Calculations on BaY2O4 (barium yttrium oxide) [Cmcm] (300 K) with DFT (r2SCAN) yield a phonon frequency below which 50% of the heat is carried of 66 cm-1 and a phonon frequency below which 90% of the heat is carried of 175 cm-1. Calculations on BaPdO2 [Cmcm] (at 300 K) with DFT (r2SCAN) yield a phonon frequency below which 50% of the heat is carried of 60 cm-1 and a phonon frequency below which 90% of the heat is carried of 204 cm-1. Calculations on CaFe3O5 [Cmcm] (300 K) with r²SCAN+U yield a phonon frequency below which 50% of the heat is carried of 90 cm-1 and a phonon frequency below which 90% of the heat is carried of 256 cm-1. With r²SCAN+U, we obtain for MnWO4 [P2/c] (at 300 K) a phonon frequency below which 50% of the heat is carried of 66 cm-1 and a phonon frequency below which 90% of the heat is carried of 280 cm-1.